Computed values

According to PET-MAD-S 1.6 (machine-learned potential), SrMgAu2Ge2 [P-3m1] (remark: without LO-TO splitting) has a maximum zone-center phonon frequency (no LO-TO splitting) of 211 cm^-1.

According to PET-OMAD-S (machine-learned potential), Pd8SbP2 [C2/m] (remark: without LO-TO splitting) has a maximum zone-center phonon frequency (no LO-TO splitting) of 362 cm^-1.